r2SCAN+rVV10 predicts that the reaction Si-H* + Ta(NMe2)5 → Si-NMe2* + TaH(NMe2)4 (ligand's swap with surface hydrogen) on Si(100)-(2×1), with one H on each dimer atom (1.18 nm² cell) has a change in the cell's outward dipole (at the transition state, from the surface before the step) of 0.78 e Å, a Hirshfeld charge of the reacting Si atom (at the transition state) of 0.11 e, a Hirshfeld charge of the reacting H atom (at the transition state) of -0.10 e, a Hirshfeld charge of the reacting Ta atom (at the transition state) of 0.94 e, a Hirshfeld charge of the reacting N atom (at the transition state) of -0.19 e and a change in the cell's outward dipole (after the step, with any gaseous product gone, from the surface before the step) of 0.19 e Å.